Simulation summary

* fluorine at the coincidence-lattice interface of rhodium (111) with the tantalum-terminated (0001) face of WC-type TaN, area per solute 1.00 nm², supercell with 16:13 surface cells, rotation angle 13.9°, in-plane strains in TaN of 1.5% and 1.5%: PBEsol (remark: the same calculation in r2SCAN missed its lab check; an idealized interface, with no sites tried inside the TaN; the conductor would break within itself first) Rice-Wang change in work of separation per solute atom, solute on the Rh fracture surface (negative if embrittling) -1.06 eV
* Ga2O3 in the amorphous state, O atom (bonded to 3 Ga; 3.32 Å from the defect) at an O vacancy holding one H (charge +1; as H on metal; the missing O was bonded to 4 Ga; nearest metals Ga at 1.8 Å, Ga at 2.1 Å, Ga at 2.2 Å, Ga at 2.3 Å and Ga at 3.4 Å): r²SCAN (remark: not checked against measurements; a learned potential made the glass; without the cell's charged background, about 0.2 eV higher per unit of positive charge; with the core hole its sign may differ) ΔE_B(O 1s, initial state) with respect to the pristine-film O average -0.02 eV, initial-state chemical shift of the O 1s XPS binding energy from the same atom's defect-free value 0.26 eV
* one Ga atom on free-standing pristine monolayer GaS: RPBE on r2SCAN+rVV10 geometries (remark: not checked against measurements) penetration barrier through the sheet from the landing site 2.14 eV
* F/ML-MoS2 at 1.4 F per nm², removal of one surface atom as SF2(g), simulation cell with a 1.40 nm² cross-section parallel to the surface: RPBE//r2SCAN+rVV10 (remark: not checked against measurements; an upper bound) minimum removal energy over the sites sampled, any ligands coming from the surface 0.52 eV